DFT results

Calculations on the reaction SiCl3CH3* → CH3* + SiCl3* on Si-terminated Mo3Si(110) with harmonic transition-state theory on RPBE//rev-vdW-DF2 (remark: only an estimate, as no saddle converged; further bonds break past the saddle; the reactant is unbound in this method, so this means little) yield a log10 of the rate constant of the forward reaction in s⁻¹ at 200 °C of -7.3, a log10 of the rate constant of the forward reaction in s⁻¹ at 300 °C of -3.8 and a log10 of the rate constant of the forward reaction in s⁻¹ at 400 °C of -1.3.

With ωB97X-D3(BJ), we obtain for gaseous HfCl2(OMe)2⁻ (doublet, anion of: dichlorodimethoxohafnium) a zero-point energy of 2.292 eV.

Calculations on an In atom (neighbours O at 2.12, 2.12, 2.34 and 2.35 Å; H at 2.42 Å; nearest metal Zn at 2.84 Å; 1.94 Å from the defect) with the most spin in its sphere at an O vacancy holding one H (charge 0; as H on metal; the missing O was bonded to 1 In and 3 Zn; nearest metals Zn at 1.7 Å, In at 1.9 Å, Zn at 2.1 Å, Zn at 2.6 Å and Zn at 3.5 Å) in amorphous In-Ga-Zn oxide (In:Ga:Zn = 1:1:2) with HSE06 on r2SCAN geometries (remark: a learned potential made the glass; it may ionize in a larger cell; this form is never the stable one in HSE06) yield a s-orbital spin population in the atom's PAW sphere of 0.223 electrons, a p component of the local spin magnetization in the PAW sphere of 0.073 electrons and a d-orbital spin population in the atom's PAW sphere of 0.003 electrons.

With rev-vdW-DF2, we obtain for the F adatom on Mo(110) (the most weakly bound atom of an adsorbed layer of 5.3 F atoms/nm² (3 per cell), with the others left on the surface, most stable site) a vertical position of F above the clean surface's outermost atoms of 1.52 Å, a distance between F and the closest Mo atom of 2.13 Å, a shortest distance from this fluorine atom to another fluorine atom of the layer of 3.13 Å and a q_Bader(F) of -0.73 e.

With B2GP-PLYP-D3(BJ)//ωB97X-D3(BJ), we obtain for dissociative electron attachment to gas-phase NiF(OH) producing NiF⁻ and OH (remark: not checked against measurements; a ground state's spin is unsure) a 0 K thermochemical threshold energy of 2.72 eV.

Calculations on an O atom (bonded to 3 In; 3.46 Å from the defect) at interstitial H (charge -1; as a hydroxyl; nearest metals Zn at 2.5 Å, In at 2.5 Å, In at 2.6 Å, Zn at 2.6 Å and In at 3.6 Å) in amorphous InGaZnO4 of low density (5.24 g/cm³) with HSE06 on r2SCAN geometries (remark: such values missed their lab check; a learned potential made the glass; metals trap two of the electrons, and in HSE06 such forms are almost never as stable as charge +1; includes a lasting rearrangement of the glass) yield a ¹⁷O NMR quadrupolar coupling parameter C_Q of 6.06 MHz.

Calculations on the reaction [C5H7N2]* + Ru(tmm)(CO)3 → [C5H7N2]Ru(tmm)(CO)2* + CO (Ru(tmm)(CO)3 = tricarbonyl(trimethylenemethane)ruthenium) at a full inhibitor layer of 1,3-dimethylimidazol-2-ylidene (bound by IMe → C5H7N2* + ½ H2; 3.8 per nm²), less one molecule per cell, on bare (0001) face of ruthenium (1.57 nm² cell, gas at 10 Pa) with transition-state theory on optB88-vdW//r2SCAN+rVV10 (remark: not checked against measurements; from a constrained structure, not a true saddle; the product can fall back, so it assumes a further step that takes 1 s; the top may be a constrained point on the way into the layer; with estimated vibrations) yield a log10 of the net rate per site in s⁻¹ at 150 °C, ignoring competing reactions of -16.0, a log10 of the net rate per site in s⁻¹ at 250 °C, ignoring competing reactions of -13.1 and a log10 of the net rate per site in s⁻¹ at 350 °C, ignoring competing reactions of -11.0.

Calculations on the gas-phase abstraction Ir(MeCp)(chd) + CH3 → Ir(cyclo[C(CH2)CHCHCHCH])(chd) + CH4 (chd: 1,3-cyclohexadiene) with r2SCAN-D4//ωB97X-D3(BJ) (remark: the same calculation in ωB97M-V missed its lab check on activation energies) yield a 298 K activation enthalpy for the doublet channel measured from the separated-reactant asymptote of 28.2 kJ mol⁻¹.

Calculations on bond cleavage in adsorbed SiIN(C(CH3)(NCH(CH3)2))(CH(CH3)2) yielding the adsorbates iPr-amd and SiI on silicon-terminated NiSi2(111) (iPr-amd: N,N'-diisopropylacetamidinate) with rev-vdW-DF2 (remark: not checked against measurements) yield a reaction energy E_rxn, non-interacting separate adsorbates of -0.10 eV.

With PBE0-D3(BJ), we obtain for the gas-phase reaction MoFCl4 → MoCl4 + F an initial-state Mo-F bond length for the ligand that is lost of 1.805 Å, a total bond order to the leaving ligand (Wiberg-Mayer analysis) of 0.86, a relaxed force constant of the bond that breaks of 441 N/m, a Q_Bader(L), L = leaving ligand, reactant geometry of -0.56 e and a De to unrelaxed fragments of 447 kJ mol⁻¹.

Calculations on the gas-phase dissociative ionization e⁻ + GeMeBr2 → GeMeBr + Br⁺ + 2 e⁻ with r2SCAN-D4//ωB97X-D3(BJ) (remark: not checked against measurements) yield a 0 K thermochemical threshold energy of 14.12 eV.

Calculations on Pca21-phase ZrO2 with Nb on 12.5% and vacancies on 3.12% of the cation sites, the vacancies compensating the dopant charge (stress-free, one quasi-random Zr27Nb4O64 cell) with DFT (r2SCAN) yield a ⟨ε^S⟩, static relative permittivity of 28.3, a long-axis (a) static dielectric constant, strain-clamped of 23.5, a b-axis static k value at fixed strain of 29.1 and a polar-axis (c) static dielectric constant, strain-clamped of 32.2.

With r2SCAN+rVV10, we obtain for TaCl5 on fluorinated α-Al2O3(0001) with 15.3 bridging F/nm² (coverage 0.73 per nm², intact) a net atoms-in-molecules (Bader) charge on the adsorbate of 0.03 e and a vacuum level shift upon adsorption of -0.19 eV.

Calculations on the reaction O-H* + Hf(NMe2)4 → O-Hf(NMe2)3* + HNMe2 (Hf(NMe2)4 = tetrakis(dimethylamido)hafnium) at a full inhibitor layer of pyridine (bound by pyridine + H* → C5H6N*; 1.4 per nm²), less one molecule per cell, on amorphous TiO2 with 4.1 OH/nm² (1.46 nm² cell) with r2SCAN+rVV10 (remark: not checked against measurements; one patch of a glass that a learned potential made) yield a reaction energy to the adsorbed products, relative to the separated reactants of -3.45 eV and a net reaction energy with reactants and products at infinite separation of -1.99 eV.

With harmonic transition-state theory on rev-vdW-DF2, we obtain for the dissociation of adsorbed SiFI3 into adsorbed SiI3 and adsorbed F on the Si-terminated (021) surface of C49-TiSi2 (indexed with a < c < b) (remark: this method missed its lab check on barriers; the path may rise further; only an estimate, as no saddle converged) a log10 of the rate constant of the forward reaction in s⁻¹ at 200 °C of 13.0, a log10 of the rate constant of the forward reaction in s⁻¹ at 300 °C of 13.1, a log10 of the rate constant of the forward reaction in s⁻¹ at 400 °C of 13.1 and a log10 of the reactive uptake coefficient per gas-surface collision at T = 300 °C of -0.2.

Calculations on the reaction CH3O* → HCHO* + H* on W(110) with r2SCAN+rVV10//rev-vdW-DF2 (remark: not checked against measurements) yield a reaction energy E_rxn, non-interacting separate adsorbates of -0.58 eV.